Calculated properties

formula  symmetry  functional  Δn at 589 nm (for hν < direct E$_g$)  refractive index at 589 nm (for photon energies below the direct gap)
SnF$_2$  P4$_2$/mnm  r2SCAN with independent particles and HSE06's gap, at 589 nm  0.030  1.96
Ca4AsCl5  P-3m1  r2SCAN with independent particles and HSE06's gap, at 589 nm  0.015  1.97
LaOBr$_3$  P2$_1$  r2SCAN+rVV10 with independent particles and HSE06's gap, at 589 nm  0.952  2.40
Cd$_2$SbBF$_4$  P2$_1$2$_1$2$_1$  r2SCAN+rVV10 with independent particles and HSE06's gap, at 589 nm  0.298  2.31
Ga$_2$Sr$_3$Se$_6$  C2/c  r2SCAN+rVV10 with independent particles and HSE06's gap, at 589 nm  0.089  2.51
AgTiO$_5$As  P2$_1$/c  r2SCAN with independent particles and HSE06's gap, at 589 nm  0.192  2.10
TaHg$_6$Te$_4$F$_9$  P3m1  r2SCAN with independent particles and HSE06's gap, at 589 nm  0.048  2.48
CaGeN2  I-42d  r2SCAN with independent particles and HSE06's gap, at 589 nm  0.080  2.28